Computed values

optB88-vdW predicts that Mg3Pd5AuZn3 (space group Imm2) (remark: doubtful: it includes the strain energy of another functional's geometry) has an energy relative to the composition-weighted average of MgPd2Zn and MgAu2Zn in their I4/mmm forms of 2.369 meV per atom.